Simulation summary

- gallium zinc oxide (amorphous, 2 Ga per 1 Zn), Ga atom (bonded to 4 O; 3.51 Å from the defect) at an O vacancy (charge 0; the missing O was bonded to 2 Ga and 1 Zn; nearest metals Ga at 1.7 Å, Zn at 1.7 Å, Ga at 2.4 Å, Ga at 3.2 Å and Ga at 3.5 Å): LAK on r2SCAN geometries (remark: such values missed their lab check; a learned potential made the glass) C_Q (e²qQ/h) of ⁷¹Ga 25.8 MHz
- indium gallium oxide (amorphous, 1 In per 5 Ga), Ga atom (bonded to 5 O at 1.80 to 2.08 Å), non-defective cell, melt-quench realization 5: LAK on r2SCAN geometries (remark: such values missed their lab check; a learned potential made the glass) C_Q (e²qQ/h) of ⁷¹Ga -29.6 MHz
- gallium zinc oxide (amorphous, 5 Ga per 1 Zn), Ga atom (bonded to 4 O; to 5 O without the defect; 2.25 Å from the defect) at an O vacancy (charge 0; the missing O was bonded to 3 Ga; nearest metals Ga at 1.6 Å, Ga at 1.7 Å, Ga at 2.3 Å, Ga at 3.2 Å and Ga at 3.3 Å): LAK on r2SCAN geometries (remark: such values missed their lab check; a learned potential made the glass; includes a lasting rearrangement of the glass) C_Q (e²qQ/h) of ⁷¹Ga 28.8 MHz
- indium gallium oxide (amorphous, 1 In per 2 Ga), Ga atom (bonded to 5 O; 2.42 Å from the defect) at an O vacancy (charge +2; the missing O was bonded to 1 In and 2 Ga; nearest metals Ga at 2.1 Å, Ga at 2.4 Å, Ga at 2.8 Å, In at 3.2 Å and Ga at 3.4 Å): HSE06 on r2SCAN geometries (remark: such values missed their lab check; a learned potential made the glass; includes a lasting rearrangement of the glass) C_Q (e²qQ/h) of ⁷¹Ga -19.3 MHz
- gallium zinc oxide (amorphous, 1 Ga per 1 Zn), Ga atom (bonded to 4 O; 3.89 Å from the defect) at interstitial H (charge +1; as a hydroxyl; nearest metals Ga at 2.4 Å, Zn at 2.5 Å, Ga at 2.6 Å, Zn at 3.1 Å and Zn at 3.1 Å): HSE06 on r2SCAN geometries (remark: such values missed their lab check; a learned potential made the glass; includes a lasting rearrangement of the glass) C_Q (e²qQ/h) of ⁷¹Ga -10.4 MHz
- Ga2O3 in the amorphous state, Ga atom (bonded to 5 O; to 4 O without the defect; 2.38 Å from the defect) at interstitial H (charge -1; as a hydroxyl; nearest metals Ga at 2.4 Å, Ga at 2.6 Å, Ga at 2.6 Å, Ga at 2.7 Å and Ga at 2.8 Å): r2SCAN (remark: such values missed their lab check; a learned potential made the glass; metals trap two of the electrons; includes a lasting rearrangement of the glass) C_Q (e²qQ/h) of ⁷¹Ga 19.1 MHz, electric field gradient asymmetry parameter 0.47
- a-InGaZnO (In:Ga:Zn = 1:4:1), Ga atom (bonded to 4 O at 1.82 to 1.87 Å), non-defective cell, melt-quench realization 3: r2SCAN with semicore states (remark: such values missed their lab check; a learned potential made the glass) C_Q (e²qQ/h) of ⁷¹Ga 17.5 MHz
- a-InGaZnO (In:Ga:Zn = 2:3:1), Ga atom (neighbours O at 1.85, 1.87 and 1.88 Å; H at 1.55 Å; nearest metal Ga at 2.95 Å; 1.55 Å from the defect) at an O vacancy holding two H (charge 0; as two H on metals; the missing O was bonded to 1 In, 2 Ga and 1 Zn; nearest metals Ga at 2.0 Å, Ga at 2.2 Å, In at 2.3 Å, Zn at 2.8 Å and Ga at 3.4 Å): r2SCAN (remark: such values missed their lab check; a learned potential made the glass) C_Q (e²qQ/h) of ⁷¹Ga -19.5 MHz, electric field gradient asymmetry parameter 0.74